TiCo₂CuAlGa in Amm2
functional: PET-OMat-S (machine-learned potential)
energy measured from that of the Pmm2 ordering with an unlike-pair fraction of 50%: 4.094 meV per atom